We ran r2SCAN+rVV10 on substitutional Pt on the Pd site in trigonal TiPdTe₄ (space group #164) (1 in every 4 substituted) and found that its unit cell dimension a is 3.933 Å, its lattice constant c is 11.89 Å, its average distance from the dopant site to its 6 nearest neighbors is 2.668 Å and its ΔV/V (per-atom volumes) is 0.182 %. We ran r²SCAN on substitutional Ca on the Sr site in monoclinic Sr₂WAgO₆ (space group #12) (1 in every 6 substituted) and found that its unit cell dimension a is 10.22 Å, its cell parameter along the b axis is 5.580 Å, its lattice constant c is 5.586 Å, its average distance from the dopant site to its 7 nearest neighbors is 2.551 Å and its ΔV/V (per-atom volumes) is -0.865 %. When BaSi2 (space group R-3m) is calculated with r²SCAN, the unit cell dimension a is 4.023 Å and the lattice constant c is 33.94 Å. When Sr substituting for Y (site 1 of 2) in hexagonal YGaO3 (space group P63cm) (1 in 6) is calculated with r²SCAN, the unit cell dimension a is 6.101 Å, the lattice constant c is 11.73 Å, the average distance from the dopant site to its 7 nearest neighbors is 2.490 Å and the ΔV/V (per-atom volumes) is 2.506 %. We ran r2SCAN+D3(BJ) on O substituting for S in 1T-NbS2 (space group P-3m1) (1 in 18) and found that its unit cell dimension a is 3.349 Å, its lattice constant c is 5.905 Å, its average distance from the dopant site to its 3 nearest neighbors is 2.094 Å and its ΔV/V (per-atom volumes) is -0.796 %. We ran r²SCAN on an ultrathin sheet of Hf₃PtS₈ and found that its unit cell dimension a is 3.625 Å, its cell parameter along the b axis is 12.26 Å and its thickness excluding van der Waals radii is 3.011 Å. When Pt substituting for Ag (next to 2 Ag and 11 Co) in Co5NiAg2 (space group Cm) (1 in 6) is calculated with GGA-PBEsol, the unit cell dimension a is 9.046 Å, the cell parameter along the b axis is 2.588 Å, the lattice constant c is 8.737 Å, the average distance from the dopant site to its 13 nearest neighbors is 2.643 Å and the ΔV/V (per-atom volumes) is -0.513 %. We ran r²SCAN on tetragonal Zr₄NbPd₃ (space group #123) and found that its unit cell dimension a is 3.443 Å, its lattice constant c is 12.78 Å, its volumetric mass density is 8.520 g/cm3, its mean nearest-neighbour distance is 2.893 Å and its minimum interatomic distance is 2.863 Å. We ran r²SCAN on substitutional Hf on the Ti site (site 2 of 2) in trigonal Ti₂AgAl₃ (space group #156) (1 in every 8 substituted) and found that its unit cell dimension a is 2.944 Å, its lattice constant c is 13.55 Å, its average distance from the dopant site to its 12 nearest neighbors is 2.918 Å and its ΔV/V (per-atom volumes) is 1.573 %. When substitutional Cu on the Ag site in monoclinic La₆AgGa (space group #12) (1 in every 4 substituted) is calculated with GGA-PBEsol, the unit cell dimension a is 7.487 Å, the cell parameter along the b axis is 7.509 Å, the lattice constant c is 9.215 Å, the average distance from the dopant site to its 8 nearest neighbors is 3.112 Å and the ΔV/V (per-atom volumes) is -0.840 %. When a (10-11) film of MgAg3Ga3 (about 13 Å thick (on the ordered crystal's own axes)) is calculated with GGA-PBEsol, the unit cell dimension a is 8.321 Å, the cell parameter along the b axis is 9.863 Å, the mean nearest-neighbour distance is 2.630 Å and the thickness excluding van der Waals radii is 9.799 Å. We ran r²SCAN on tetragonal Zr₃Ge (space group #82) and found that its unit cell dimension a is 11.13 Å and its lattice constant c is 5.468 Å. We ran GGA-PBEsol on Hf substituting for Co in B2 CoGa (space group Pm-3m) (1 in 16) and found that its unit cell dimension a is 2.879 Å, its average distance from the dopant site to its 8 nearest neighbors is 2.657 Å and its ΔV/V (per-atom volumes) is 4.159 %. We ran r²SCAN on rhombohedral RbLi₂YCl₆ (space group #148) and found that its unit cell dimension a is 6.564 Å and its lattice constant c is 23.58 Å. When Mo substituting for Te (4-fold site) in Ga2Te5 (space group I4/m) (1 in 20) is calculated with r²SCAN, the unit cell dimension a is 8.129 Å, the lattice constant c is 6.913 Å, the average distance from the dopant site to its 4 nearest neighbors is 2.867 Å and the ΔV/V (per-atom volumes) is -0.617 %. When tetragonal MgLa₂Zn (space group #123) is calculated with r²SCAN, the unit cell dimension a is 3.833 Å and the lattice constant c is 7.852 Å.